Computed values

crystal & space group & functional & result \\
\hline
PdNiGeSi & Pm & PBEsol & ρ$_{calc}$ 7.939 g/cc; nearest-neighbor distance averaged over all atoms 2.369 Å; a-axis lattice constant 5.471 Å; b 3.437 Å; length of lattice vector c 5.914 Å; conventional unit cell angle β 90.29 ° \\
tetragonal TiNbRu$_{2}$ & P4/mmm & PBEsol & a-axis lattice constant 3.056 Å; length of lattice vector c 6.310 Å; ρ$_{calc}$ 9.661 g/cc; nearest-neighbor distance averaged over all atoms 2.651 Å \\